r2SCAN-D4//ωB97X-D3(BJ) run on gas-phase dissociative electron attachment e⁻ + Pt(NH2)(acac) → Pt(acac)⁻ + NH2, acac: acetylacetonato (remark: not checked against measurements) finished: 0 K thermochemical threshold energy = 2.43 eV
r2SCAN+rVV10//rev-vdW-DF2 run on the reaction Si2H6* → SiH3SiH2* + H* on Si-terminated MnP-type RhSi(011) (axes b < a < c) precovered with 4.4 PF3 per nm², 1.58 nm² cell (remark: not checked against measurements; an adsorbed state may be short-lived) finished: ΔE of reaction with adsorbates at infinite separation = -0.68 eV
PBE0-D3(BJ) on r2SCAN+rVV10 geometries run on glassy ZrSiO4, one Ar atom, site of lowest insertion energy in one supercell, nearest atom of the unperturbed glass 2.78 Å from its center, tightest contact Ar–O 2.94 Å (remark: not checked against measurements; a learned potential made the glass) finished: solution energy E_sol (gas-phase reference, negative = bound) = -0.03 eV
RPBE on rescaled r2SCAN geometries run on zirconium(III) nitride (ZrN) (Fm-3m, cubic), suspended 1.07 nm diameter [110]-oriented nanowire, 24-atom Zr12N12 repeat unit finished: largest atomic moment, m_max = 0.38 μB, minimum atomic magnetic moment m_min (negative when opposite to the largest moment) = -0.38 μB, Σμ_i over all atoms in the 24-atom cell = 0.00 μB
DD-r2SCAN run on zinc-blende SiGe (F-43m, cubic), vacancy-C pair (V_Ge–C_Si), atomically ordered alloy, net magnetization 1 μB/cell (q = -1), 0 μB/cell (q = -2) (remark: the same atoms are lower as another defect; from an extrapolated curve; such barriers missed their lab check, and real ones can be far lower) finished: classical barrier to hole trapping by the defect in charge state -2, from configuration-coordinate curves = 0.72 eV
HSE06 hybrid DFT run on elemental silicon (Si), F-Pt pair (F_i–Pt_Si), N↑ − N↓ equivalent to 1 μB at q = 0 and 0 μB at q = -1, higher-lying local minimum at q = 0 (remark: from an extrapolated curve; such barriers missed their lab check, and real ones can be far lower) finished: classical thermal barrier for electron capture from the 1D configuration-coordinate model, starting charge state 0 = 0.36 eV, classical barrier to hole trapping by the defect in charge state -1, from configuration-coordinate curves = 0.40 eV
HSE06-D3(BJ)//r2SCAN+rVV10 run on CuCl(110), ligand transfer Cl* + Si(CH3)3(NMe2) → NMe2* + SiCl(CH3)3, which hands NMe2 to a top Cu atom (originally bonded to 3 Cl), 1.60 nm² cell (remark: r2SCAN+rVV10 missed its lab check on barriers; the whole slab distorted, so it may not be the real surface) finished: activation energy from the adsorbed state = 2.26 eV, transition-state energy vs. reactants at infinite separation = 1.35 eV, transition-state energy relative to the adsorbed products = 0.03 eV
r2SCAN+rVV10 run on S-for-anion substituted Pca21 HfO2, 3.12% of the anion sites, Hf32O62S2 cell relaxed to zero stress, P reversal in 32 f.u., lowest-energy path obtained with no constraints imposed (remark: not checked against measurements; the saddle is unconfirmed) finished: polarisation switching barrier = 40.5 meV per formula unit
CCSD(T)//ωB97X-D3(BJ) run on exchange reaction HfI4(g) + SiH2Cl2(g) → HfHI3(g) + SiHCl2I(g) (remark: not checked against measurements) finished: ΔH of reaction at 298 K = 121.8 kJ/mol
HSE06 hybrid DFT run on monoclinic gallia, Zn-Be pair (Zn_Ga–Be_Ga), most stable geometry for each charge state (remark: the supercell may bias an open shell's anisotropy; not checked against measurements) finished: change in defect formation energy at -1.5% volumetric strain under hydrostatic deformation, charge state -1, Fermi level at the VBM = -57 meV, change in defect formation energy at +1.5% volumetric strain under hydrostatic deformation, charge state -1, Fermi level at the VBM = 49 meV, ΔE_form (-2% biaxial strain, (001) plane, q = -1, EF at VBM) = -136 meV, ΔE_form (+2% biaxial strain, (001) plane, q = -1, EF at VBM) = 3 meV, change in defect formation energy at -1% strain under uniaxial stress along [100], charge state -1, Fermi level at the VBM = -1 meV, change in defect formation energy at +1% strain under uniaxial stress along [100], charge state -1, Fermi level at the VBM = -2 meV
harmonic transition-state theory on r2SCAN+rVV10//rev-vdW-DF2 run on bond scission RuF5* → RuF4* + F* on Ru/Si-terminated CsCl-structure RuSi(110) bearing 16.5 Ru per nm², in-plane cell area 0.97 nm² (remark: the same calculation in rev-vdW-DF2 missed its lab check on clean surfaces' barriers; may be too fast, as any rise to the separated fragments isn't counted) finished: log10 of the reactive sticking coefficient at 300 °C = 0.0
PBEsol on HSE06 geometries run on hexagonal lanthanum(III) oxide (P-3m1, trigonal), vacancy-Al pair (V_O–Al_La), charge -1, spin 1/2, on the O site with 4 La at a mean 2.39 Å, about Cs symmetry, nucleus: O with 4 La at 2.33 to 2.43 Å, 2.43 Å from the atom with the most spin, mean of 2 alike finished: isotropic ¹⁷O HFCC = -0.26 MHz, A_dip(¹⁷O) (A∥ = A_iso + 2A_dip) = -3.04 MHz, ¹⁷O quadrupole coupling constant = 0.90 MHz, net spin within the atom's Voronoi cell = 0.068 electrons
r2SCAN on HSE06 geometries run on hafnium zirconate (HfZrO4) (Pc, monoclinic), N-F pair (N_O–F_O), polar orthorhombic phase, Hf and Zr in alternate (001) planes, charge -1, spin 1/2, on the O site with 1 Hf and 2 Zr at a mean 2.11 Å and the O site with 2 Hf and 2 Zr at a mean 2.19 Å, about C1 symmetry, nucleus: Hf with 7 O at 2.05 to 2.26 Å, 3.24 Å from the atom with the most spin (remark: hardly checked against measurements for such a metal; the isotropic part lacks core polarization) finished: isotropic hyperfine coupling constant of ¹⁷⁷Hf = -12.7 MHz, ¹⁷⁷Hf anisotropic hyperfine parameter b (A∥ = a + 2b) = 2.50 MHz
rev-vdW-DF2 run on splitting of chemisorbed Al(CH2CHCH2)Cl into adsorbed Al(CH2CHCH2) and a chlorine adatom on Al-terminated Ni2Al3(10-11) finished: Al-Cl bond length in the transition state (breaking bond) = 3.17 Å, absolute value of the transition-state imaginary frequency, frozen slab = 57 cm-1, net charge on the adsorbate at the saddle point (Bader partitioning) = -2.00 e, ZPE difference between transition state and initial state = -0.01 eV
rev-vdW-DF2 run on the reaction Mo(CH3NCH2)(N(CH3)2)* → Mo(N(CH3)2)* + CH3NCH2* on Si-terminated Mo3Si(110) precovered with 14.8 Si per nm², 1.35 nm² cell (remark: this method missed its lab check on clean surfaces' barriers; the layer has a lower arrangement that the search missed; the saddle has no imaginary mode on a rigid slab) finished: ΔΔE_TS (covered − clean, each vs. gas phase) = -0.20 eV
r2SCAN on r2SCAN+rVV10 geometries run on ZrO2(-111) (monoclinic, hydroxylated, bridging OH at 4.5 nm⁻²), Cl atom (in C10H10ClHf; bonded to Hf; accepting an H bond from O) of reacted HfCp2Cl2 (split into C10H10ClHf (on O) and Cl (on Zr)), adsorbed at an areal density of 0.75/nm² (remark: other products may be lower) finished: Cl Bader charge (ground state) = -0.67 e, QTAIM charge of Cl in the presence of the core hole, including the hole's charge = 0.04 e, ΔN_Bader of the adsorbate (core-hole state minus ground state, overestimates charge transfer) = 0.12
TASK run on an O vacancy with added F near the interface of SiO2 on the polar faces of 4H-SiC (model 3), 0.8 Å into the amorphous SiO2 from interface 1, the Si face, (0001), of 4H-SiC against SiO2 (remark: one site in one model; shallow levels aren't counted; the passivant doesn't stay bonded at the defect; its depth differs with its charge) finished: favored charge state with the Fermi energy at the 4H-SiC VBM = 1 e, stable charge state at the CBM of 4H-SiC = -1 e
HISS run on near-interfacial V_O defect with one S atom added, a-HfO2 on a-In3GaZn2O8, 0.5 angstroms inside the In3GaZn2O8 (amorphous) from interface 1 (remark: one site in one model; a lower structure may be missing; includes a wider rearrangement of the stack; not checked against measurements) finished: ΔE_pass vs. orthorhombic S8 (exothermic < 0), EF at midgap of a-In3GaZn2O8 = -2.28 eV, passivation reaction energy (negative if exothermic) from H2S, releasing H2, Fermi level at mid-gap of amorphous In3GaZn2O8 = -1.78 eV
DFT (PBEsol) run on OH-terminated amorphous InGaZnO4 (6.9 OH nm⁻²), band of the O-H stretch of hydrogen-bonded OH bonded to two Zn (one mode per cell) at the reacting site after the step O-HfCl3* + H2O → O-HfCl2(OH)* + HCl (earlier: HfCl4 binds at O-H and loses Cl as HCl), in-plane cell area of 1.2 nm² (remark: not checked against measurements; one small patch, and a learned potential made the glass; other bonds also changed, which the equation doesn't show; the product may have lower forms; rough, from few k-points) finished: IR band intensity per simulation cell (sum over both field directions parallel to the surface) = 1200 km/mol
PBEsol with spin-orbit coupling run on α-In2Se3-prototype monolayer AlInSeTe2 (top to bottom Te-In-Se-Al-Te), polar start, lower cation fourfold and upper cation sixfold coordinated, relaxed (remark: not checked against measurements) finished: Γ-point valence band edge referenced to the upper vacuum level = -5.040 eV, conduction band edge at a fraction 0.95 of the Γ→M path, referenced to the vacuum level above the slab = -4.596 eV
r2SCAN meta-GGA run on amorphous multicomponent oxide with In, Ga and Zn cations in a mole ratio of 1:3:2, In atom (bonded to 5 O and 1 H; to 5 O without the defect; 2.10 Å from the defect) at interstitial H (charge -1; as H on metal; nearest metals Ga at 1.8 Å, In at 2.1 Å, Ga at 2.5 Å, Zn at 2.6 Å and Ga at 2.6 Å) (remark: such values missed their lab check, which had only other elements; a learned potential made the glass; usually not the lowest form at this charge) finished: nuclear quadrupole interaction constant C_Q(¹¹⁵In) = 282 MHz, asymmetry parameter η of the electric field gradient tensor = 0.60
r2SCAN meta-GGA run on amorphous multicomponent oxide with In, Ga and Zn cations in a mole ratio of 1:1:2, Ga atom (neighbours O at 1.84, 1.85 and 1.88 Å; H at 1.52 Å; nearest metal In at 2.94 Å; 1.52 Å from the defect) at an O vacancy with one H 3.7 Å away (charge -1; as H on metal; the missing O was bonded to 2 Ga and 1 Zn; the metals nearest to the vacant site are Zn at 1.4 Å, In at 1.9 Å, Zn at 2.3 Å, Ga at 3.0 Å and Zn at 3.3 Å) (remark: not checked against measurements; a learned potential made the glass; metals trap two of the electrons, and in HSE06 such forms are almost never as stable as charge +1; without the cell's charged background, about 0.2 eV higher per unit of positive charge; with the core hole its sign may differ) finished: initial-state contribution to the Ga 1s binding energy shift from the average over Ga atoms in the defect-free film = 0.27 eV, Ga 1s binding energy shift in the initial-state approximation, relative to the same atom without the defect = 0.23 eV
HSE06-D3(BJ)//r2SCAN+rVV10 run on hydroxylated rutile SnO2(110) at terminal and bridging OH coverages of 4.7 and 4.7 per nm², reaction O-H* + SnMe(NMe2)3 → O-Sn(NMe2)3* + CH4 (first ligand exchange), A = 1.29 nm² per surface cell (remark: not checked against measurements; charge probably enters the slab's conduction band, so it's sensitive to the k-mesh and method; sensitive to the slab's thickness) finished: reactant adsorption energy (negative if bound) = -1.05 eV, energy change from the separated reactants to the separated products, at the energetically preferred site found = -1.40 eV
HSE06 hybrid DFT run on V_O–H pair near the Al2O3/In0.5Ga0.5As(001) heterointerface, cation-terminated substrate, 0.1 Å into In0.5Ga0.5As from interface 1 (cation-terminated top (001) face of In0.5Ga0.5As, in contact with Al2O3) (remark: one site in one model; the passivant doesn't stay bonded at the defect) finished: M_tot (spin) for charge state -1 = 0.00 μB, distance from the H atom to its nearest bonded neighbor, O, in the -1 charge state = 0.974 Å, partial charge of the hydrogen atom from intrinsic atomic orbitals, charge state -1 = 0.37 e